Computed values

BiSb2GaTe6 (P1), nanosheet, 2L; r²SCAN+rVV10 (remark: doubtful); E_vac − E_CBM: 4.64 eV
Ba3PtO4 (I4/mmm), V_Pt^× defect, periodic cell with 32 atoms; HSE06 hybrid DFT; calculated maximum bandgap in the neighbourhood of the Fermi energy: 2.179 eV; calculated highest occupied to lowest unoccupied eigenvalue gap: 0.614 eV; net spin magnetisation per cell: 2 μ_B; largest local magnetic moment (spin contribution): 0.534 μ_B
ScHfIr2 (I4/mmm); BEEF-vdW; near-Fermi-level density of states (DOS, window half-width ≈ 0.2 eV): 0.487 states/eV per atom; mean magnitude of the group velocity on the Fermi surface: 5.371 10⁵ m/s
CaMnIrGe2 (I-4m2); r2SCAN meta-GGA; C13: 71.46 GPa; C33: 172.7 GPa; C44: 64.33 GPa; largest local magnetic moment (spin contribution): 3.333 μ_B; isotropic Poisson ratio (VRH): 0.251
calcium metagermanate (CaGeO3) (R-3), (11-20)-oriented surface, thickness t = 10.3 Å; r2SCAN meta-GGA; avg. NN distance rNN: 1.938 Å; extent of the slab's atomic coordinates along the surface normal: 9.741 Å; smallest interatomic separation: 1.759 Å
BaSi2 (P6/mmm), Ca substituting for Ba, 1 in 12; r2SCAN meta-GGA; substitution energy E_sub: 0.53 eV
RhAl6Ge2 (P-62m); MS-B86bl; near-Fermi-level density of states (DOS, window half-width ≈ 0.2 eV): 0.210 states/eV per atom
(10-10) Pd4Cu3Ga2 surface (P-3m1), thickness t = 14.5 Å; HISS; work function Φ: 4.50 eV